First-principles data

Within DFT-r2SCAN, a nanosheet of CsF (on the lattice of TlF) is found to have a VBM depth below vacuum of 4.33 eV.

Within DFT-PBE, rhombohedral SnPbSTe (R3m) (+2.4% biaxial strain in the (0001) plane) is found to have a strain energy Es of 7.331 meV per atom and a mean in-plane stress σ∥ (positive = tensile) of 1.568 GPa.

Within DFT (LDA), a nanosheet of Zr3Se4Te2 is found to have a density of states within about 0.2 eV of the Fermi energy of 0.210 states/eV per atom.

Within Stillinger-Weber (force field), trigonal ZnHgCd2S4 (P3m1) (+1.6% biaxial strain in the (0001) plane) is found to have a mean atomic volume of 24.0 Å3/atom.

tetragonal Cd3S2Se (I4/mmm) was studied in DFT-PBEsol, where its mean atomic volume equals 20.5 Å3/atom.

trigonal Na6Te5O (P31m) was studied in MACE-MPA-0 (machine-learned potential), where its formation energy from the elements equals -0.83 eV per atom.

rhombohedral MoHfLi2O6 (R3) (+1.6% biaxial strain in the (0001) plane) was studied in DFT-HSE06, where its calculated smallest direct gap equals 4.622 eV.

tetragonal AgScRb2Cl6 (P4/mmm) was studied in HSEsol, where its calculated electronic band gap equals 3.14 eV.

Within DFT-PBE, monoclinic Hf3Ti2Zr2Si5 (C2) is found to have a density of states within about 0.4 eV of the Fermi energy of 0.698 states/eV per atom.

trigonal GeBi2Sb2Te7 (P-3m1) (-2.4% biaxial strain in the (0001) plane) was studied in DFT (LDA), where its strain energy Es equals 9.016 meV per atom and its mean in-plane stress σ∥ (positive = tensile) equals -1.992 GPa.

Within DFT-PBE, orthorhombic NiPdPtFe (Pmmm) (-2.4% biaxial strain in the (010) plane) is found to have a longest Pd–X distance (X = first-shell neighbor) of 2.732 Å and a perpendicular strain ε⊥ along the (010) normal of 2.660 %.

Experimentally, SiC (3C, F-43m) has a smallest direct gap of 6.0 eV (298 K). Within DFT-r2SCAN, 4H-SiC is found to have a calculated smallest direct gap of 3.778 eV.